## C16H14BrNO4 in P21, No. 4
r2SCAN + spin-orbit coupling results
valence spin splitting: 5 meV
conduction spin splitting: 0.00 meV

## ThTeS in Pnma, No. 62
r2SCAN + spin-orbit coupling results
valence spin splitting: 0.00 meV
valence spin splitting coefficient α: 0.00 eV Å
conduction spin splitting: 0.00 meV
conduction spin splitting coefficient α: 0.00 eV Å

## LiBeF3 in C2/c, No. 15
r2SCAN + spin-orbit coupling results
valence spin splitting: 0.00 meV
valence spin splitting coefficient α: 0.00 eV Å
conduction spin splitting: 0.00 meV
conduction spin splitting coefficient α: 0.00 eV Å

## BaCa(HPO4)2 in P21/c, No. 14
r2SCAN + spin-orbit coupling results
valence spin splitting: 0.00 meV
valence spin splitting coefficient α: 0.00 eV Å
conduction spin splitting: 0.00 meV
conduction spin splitting coefficient α: 0.00 eV Å

## K2MgBe2Se4 in C2/m, No. 12
r2SCAN + spin-orbit coupling results
valence spin splitting: 0.00 meV
valence spin splitting coefficient α: 0.00 eV Å
conduction spin splitting: 0.00 meV
conduction spin splitting coefficient α: 0.00 eV Å

## Li2Ga7 in Cm, No. 8
r2SCAN + spin-orbit coupling results
valence spin splitting: 0.00 meV
valence spin splitting coefficient α: 0.09 eV Å
conduction spin splitting: 0.00 meV

## CsRb2LiBr4 in Cmcm, No. 63
r2SCAN + spin-orbit coupling results
valence spin splitting: 0.00 meV
valence spin splitting coefficient α: 0.00 eV Å
conduction spin splitting: 0.00 meV
conduction spin splitting coefficient α: 0.00 eV Å

## Y12Ge5S28 in P1
r2SCAN + spin-orbit coupling results
valence spin splitting: 9 meV
valence spin splitting coefficient α: 0.10 eV Å
conduction spin splitting: 0.00 meV

## SrTi2O5 in C2, No. 5
r2SCAN + spin-orbit coupling results
valence spin splitting: 0.00 meV
conduction spin splitting: 0.00 meV

## SrMo2O5(SeO3)2 in P-1
r2SCAN + spin-orbit coupling results
valence spin splitting: 0.00 meV
valence spin splitting coefficient α: 0.00 eV Å
conduction spin splitting: 0.00 meV
conduction spin splitting coefficient α: 0.00 eV Å

## LaSbS3 in Pnma, No. 62
r2SCAN + spin-orbit coupling results
valence spin splitting: 0.00 meV
valence spin splitting coefficient α: 0.00 eV Å
conduction spin splitting: 0.00 meV
conduction spin splitting coefficient α: 0.00 eV Å

## Ca4GeP4 in P42/nmc
r2SCAN + spin-orbit coupling results
valence spin splitting: 0.00 meV
valence spin splitting coefficient α: 0.00 eV Å
conduction spin splitting: 0.00 meV
conduction spin splitting coefficient α: 0.00 eV Å

## C15H9F5N2O2 in P-1, No. 2
r2SCAN + spin-orbit coupling results
valence spin splitting: 0.00 meV
valence spin splitting coefficient α: 0.00 eV Å
conduction spin splitting: 0.00 meV
conduction spin splitting coefficient α: 0.00 eV Å

## C14H8Cd3N10S6 in P-1, No. 2
r2SCAN + spin-orbit coupling results
valence spin splitting: 0.00 meV
valence spin splitting coefficient α: 0.00 eV Å
conduction spin splitting: 0.00 meV
conduction spin splitting coefficient α: 0.00 eV Å

## C11H11NO6 in P-1, No. 2
r2SCAN + spin-orbit coupling results
valence spin splitting: 0.00 meV
valence spin splitting coefficient α: 0.00 eV Å
conduction spin splitting: 0.00 meV
conduction spin splitting coefficient α: 0.00 eV Å

## AgBiSnS3 in P21/m, No. 11
r2SCAN + spin-orbit coupling results
valence spin splitting: 0.00 meV
valence spin splitting coefficient α: 0.00 eV Å
conduction spin splitting: 0.00 meV
conduction spin splitting coefficient α: 0.00 eV Å

## Na2Ga2Te3 in C2/m
r2SCAN + spin-orbit coupling results
valence spin splitting: 0.00 meV
valence spin splitting coefficient α: 0.00 eV Å
conduction spin splitting: 0.00 meV
conduction spin splitting coefficient α: 0.00 eV Å

## C10H12O4 in P21, No. 4
r2SCAN + spin-orbit coupling results
valence spin splitting: 0.00 meV
conduction spin splitting: 1 meV

## C12H10N4O2 in P21/c
r2SCAN + spin-orbit coupling results
valence spin splitting: 0.00 meV
valence spin splitting coefficient α: 0.00 eV Å
conduction spin splitting: 0.00 meV
conduction spin splitting coefficient α: 0.00 eV Å

## Ca3Th2HfP6 in C2/m
r2SCAN + spin-orbit coupling results
valence spin splitting: 0.00 meV
valence spin splitting coefficient α: 0.00 eV Å
conduction spin splitting: 0.00 meV
conduction spin splitting coefficient α: 0.00 eV Å

## K2Li4SbP in Pmm2, No. 25
r2SCAN + spin-orbit coupling results
valence spin splitting: 0.00 meV
conduction spin splitting: 0.00 meV
conduction spin splitting coefficient α: 0.07 eV Å

## C14H28CdN2O12S2 in P-1, No. 2
r2SCAN + spin-orbit coupling results
valence spin splitting: 0.00 meV
valence spin splitting coefficient α: 0.00 eV Å
conduction spin splitting: 0.00 meV
conduction spin splitting coefficient α: 0.00 eV Å

## C24H22ClNO3 in P1, No. 1
r2SCAN + spin-orbit coupling results
valence spin splitting: 0.00 meV
conduction spin splitting: 0.00 meV

## Pb2AuI7 in P-1, No. 2
r2SCAN + spin-orbit coupling results
valence spin splitting: 0.00 meV
valence spin splitting coefficient α: 0.00 eV Å
conduction spin splitting: 0.00 meV
conduction spin splitting coefficient α: 0.00 eV Å

## C24H30S2Se4 in P-1, No. 2
r2SCAN + spin-orbit coupling results
valence spin splitting: 0.00 meV
valence spin splitting coefficient α: 0.00 eV Å
conduction spin splitting: 0.00 meV
conduction spin splitting coefficient α: 0.00 eV Å

## RbBr2Cl in R3m, No. 160
r2SCAN + spin-orbit coupling results
valence spin splitting: 0.00 meV
conduction spin splitting: 0.00 meV

## Na2SrCeBr8 in P2/m, No. 10
r2SCAN + spin-orbit coupling results
valence spin splitting: 0.00 meV
valence spin splitting coefficient α: 0.00 eV Å
conduction spin splitting: 0.00 meV
conduction spin splitting coefficient α: 0.00 eV Å

## Tl4TeBr2 in I-42d, No. 122
r2SCAN + spin-orbit coupling results
valence spin splitting: 0.00 meV
conduction spin splitting: 9 meV

## Na3MoO4F in Pnma, No. 62
r2SCAN + spin-orbit coupling results
valence spin splitting: 0.00 meV
valence spin splitting coefficient α: 0.00 eV Å
conduction spin splitting: 0.00 meV
conduction spin splitting coefficient α: 0.00 eV Å

## LaInO3 in P63cm, No. 185
r2SCAN + spin-orbit coupling results
valence spin splitting: 0.00 meV
conduction spin splitting: 0.00 meV

## BaGeO2S in Cmcm
r2SCAN + spin-orbit coupling results
valence spin splitting: 0.00 meV
valence spin splitting coefficient α: 0.00 eV Å
conduction spin splitting: 0.00 meV
conduction spin splitting coefficient α: 0.00 eV Å

## CaLaAgTe3 in P21/m, No. 11
r2SCAN + spin-orbit coupling results
valence spin splitting: 0.00 meV
valence spin splitting coefficient α: 0.00 eV Å
conduction spin splitting: 0.00 meV
conduction spin splitting coefficient α: 0.00 eV Å